{"formula": "cubic VCoSi", "sg": "No. 216", "case": "+0.8% (001) biaxial strain", "xc": "r2SCAN meta-GGA", "strain energy [meV/atom]": 1.944, "mean biaxial stress (tension positive) [GPa]": 3.026}
{"formula": "rhombohedral SnGe4S2Se3", "sg": "No. 160", "xc": "PET-OMat-S (machine-learned potential)", "average volume per atom [Å³ per atom]": 23.7}
{"formula": "tetragonal LaCuGe2Si", "sg": "No. 107", "xc": "DFT (PBEsol)", "density of electronic states g(E) within roughly 0.2 eV on either side of the Fermi level [states/eV per atom]": 0.348, "unscreened plasma energy averaged over polarisation directions [eV]": 5.679, "ab-plane unscreened plasma frequency [eV]": 6.636, "c-axis Drude plasma frequency [eV]": 2.945, "direction-averaged ρλ [10⁻¹⁶ Ω m²]": 13.47, "resistivity–mean free path product in the basal plane [10⁻¹⁶ Ω m²]": 10.09}
{"formula": "trigonal Sn2SiC", "sg": "No. 156", "xc": "PET-MAD-S 1.6 (machine-learned potential)", "lowest zone-center optical phonon frequency (negative if imaginary) [cm-1]": 20.58}
{"formula": "MgLaPt", "sg": "P4/nmm", "xc": "MACE-MPA-0 (machine-learned potential)", "single-crystal elastic constant C44 [GPa]": 30.01, "Hill-averaged Poisson ratio": 0.349, "longitudinal acoustic velocity (polycrystalline average) [km s⁻¹]": 3.204, "transverse sound velocity vt of the polycrystalline aggregate [km s⁻¹]": 1.542, "ΘD (elastic) [K]": 179.8}
{"formula": "triclinic Na3LuBrCl5", "sg": "No. 1", "xc": "r2SCAN meta-GGA", "remark": "doubtful", "electron effective mass [m₀]": 0.44}
{"formula": "GaAl4P5", "sg": "I-4", "xc": "DFT (PBEsol)", "mh* (harmonic average over directions) [m₀]": 0.318, "Hill shear modulus [GPa]": 46.91, "aggregate Young's modulus Y (VRH) [GPa]": 119.2, "single-crystal elastic constant C11 [GPa]": 139.5, "single-crystal elastic constant C12 [GPa]": 54.91}
{"formula": "rhombohedral Pb2SeBr2", "sg": "No. 166", "xc": "DFT-LDA", "computed VBM–CBM gap [eV]": 1.11}
{"formula": "Ta5VSe4", "sg": "Cmmm", "xc": "HISS", "computed VBM–CBM gap [eV]": 0.00}
{"formula": "orthorhombic BeMgCd2Te2Se2", "sg": "No. 35", "xc": "PBEsol+D3", "remark": "doubtful: it includes the strain energy of another functional's geometry", "energy of mixing ΔE_mix (reference states: BeMgCd2Te4 and BeMgCd2Se4, both in space group P-42m) [meV/atom]": 20.14}
{"formula": "rhombohedral Mg3ZnO4", "sg": "No. 166", "case": "-1.5% strain along the [0001] axis, no transverse cell relaxation", "xc": "r2SCAN meta-GGA", "strain energy [meV/atom]": 2.564, "uniaxial stress (+ tensile, − compressive) [GPa]": -5.628}
{"formula": "rhombohedral CsRb2YI6", "sg": "No. 146", "xc": "DFT (PBEsol)", "computed minimum direct energy gap [eV]": 3.614}
{"formula": "ScPtCuIn", "sg": "F-43m", "case": "on the lattice of ScPtPdIn", "xc": "SCAN", "density of electronic states g(E) within roughly 0.2 eV on either side of the Fermi level [states/eV per atom]": 0.467, "average Fermi velocity [10⁵ m/s]": 6.057}
{"formula": "tetragonal NaBaAs", "sg": "No. 129", "xc": "vdW-DF3-opt2", "electron effective mass [m₀]": 0.29}
{"formula": "CaTiPd2", "sg": "P4/mmm", "xc": "MACE-MPA-0 (machine-learned potential)", "formation energy per atom [eV per atom]": -0.60}
{"formula": "rhombohedral CaSnSe2", "sg": "No. 166", "xc": "MS-B86bl", "formation energy per atom [eV per atom]": -1.15}
{"formula": "orthorhombic Ti2CoPtNi2Zn2", "sg": "No. 21", "xc": "HSE06 hybrid DFT", "K0 [GPa]": 187}
{"formula": "tetragonal AgH4MoNSe4", "sg": "No. 82", "xc": "HSE06+D3", "average volume per atom [Å³ per atom]": 18.2}
{"formula": "trigonal BaTa2O6", "sg": "No. 162", "case": "+1.6% (0001) biaxial strain", "xc": "DD-r2SCANH", "computed minimum direct energy gap [eV]": 6.776, "experiment": "unstrained BaTa2O6 (tetragonal, P4/mbm): band gap = 3.8 eV"}
{"formula": "trigonal In3Ga5Se5S3", "sg": "No. 156", "case": "+1.5% (0001) biaxial strain", "xc": "HSE06+D3(BJ)", "computed VBM–CBM gap [eV]": 1.30}
{"formula": "rhombohedral TaSe2", "sg": "No. 166", "case": "-2.25% strain along the [11-20] axis, no transverse cell relaxation", "xc": "HSE06+D3(BJ)", "density of electronic states g(E) within roughly 0.2 eV on either side of the Fermi level [states/eV per atom]": 0.398, "average Fermi velocity [10⁵ m/s]": 6.861, "strain energy [meV/atom]": 4.954, "uniaxial stress (+ tensile, − compressive) [GPa]": -3.567}
{"formula": "monoclinic VP4", "sg": "No. 15", "case": "-2.4% (100) biaxial strain, out-of-plane dimension fixed", "xc": "DFT (PBEsol)", "remark": "without LO-TO splitting", "highest-frequency Γ mode without LO–TO splitting [cm-1]": 530}
{"formula": "tetragonal Lu2PdAg", "sg": "No. 123", "case": "+1.5% strain along the [110] axis, no transverse cell relaxation", "xc": "MACE-MPA-0 (machine-learned potential)", "strain energy [meV/atom]": 1.897, "uniaxial stress (+ tensile, − compressive) [GPa]": 1.852}
{"formula": "monoclinic BeZn2CdSeTe3", "sg": "No. 6", "case": "at 2 GPa", "xc": "HSE12", "computed minimum direct energy gap [eV]": 2.151}
{"formula": "trigonal Co2Pt", "sg": "No. 164", "xc": "optB86b-vdW", "density of electronic states g(E) within roughly 0.4 eV on either side of the Fermi level [states/eV per atom]": 1.039, "spin polarization around the Fermi energy [%]": -59.72, "largest atomic spin magnetic moment [Bohr magnetons]": 1.765}
{"formula": "hexagonal Ta2PtAl3", "sg": "No. 194", "case": "constrained to the Ta2NiAl3 lattice", "xc": "DFT (PBEsol)", "density of electronic states g(E) within roughly 0.4 eV on either side of the Fermi level [states/eV per atom]": 0.349}
{"formula": "tetragonal Ti4WRu3", "sg": "No. 139", "xc": "SevenNet-l3i5 (machine-learned potential)", "average volume per atom [Å³ per atom]": 14.9}
{"formula": "tetragonal BeCu2SnTe4", "sg": "No. 82", "case": "-0.8% uniaxial deformation along [100]", "xc": "MACE-MPA-0 (machine-learned potential)", "lowest zone-center optical phonon frequency (negative if imaginary) [cm-1]": 59.48}
{"formula": "monoclinic InGaAl2P2Sb2", "sg": "No. 3", "xc": "TASK", "electron effective mass [m₀]": 0.18}
{"formula": "trigonal Co2Sn2Si", "sg": "No. 164", "xc": "r2SCAN meta-GGA", "density of electronic states g(E) within roughly 0.2 eV on either side of the Fermi level [states/eV per atom]": 0.601, "unscreened plasma energy averaged over polarisation directions [eV]": 4.931, "ab-plane unscreened plasma frequency [eV]": 5.417, "direction-averaged ρλ [10⁻¹⁶ Ω m²]": 11.54, "resistivity–mean free path product in the basal plane [10⁻¹⁶ Ω m²]": 9.810}
{"formula": "Mg2Cd4S3Se3", "sg": "P3m1", "case": "at 1.5 GPa", "xc": "DFT (PBEsol)", "lowest zone-center optical phonon frequency (negative if imaginary) [cm-1]": 22.20}
{"formula": "HfMoCu", "sg": "P4/nmm", "xc": "PET-MAD-S 1.6 (machine-learned potential)", "average volume per atom [Å³ per atom]": 16.1}